DFT results

## amorphous InGaZnO4 (a-InGaZnO4), Zn atom (neighbours O at 1.96, 1.96 and 1.99 Å; H at 1.60 Å; nearest metal Ga at 2.91 Å; 1.6 Å from the defect) at an O vacancy holding two H (charge 0; as two H on metals; the missing O was bonded to 3 In and 1 Zn; nearest metals Zn at 1.9 Å, In at 2.2 Å, In at 2.2 Å, In at 2.3 Å and Zn at 3.0 Å)
r2SCAN results
remark: not checked against measurements; a learned potential made the glass; with the core hole its sign may differ
initial-state zinc 1s core-electron binding energy minus its mean value in the film without defects: 0.77 eV
initial-state ΔBE(Zn 1s) vs. the same atom without the defect: 0.54 eV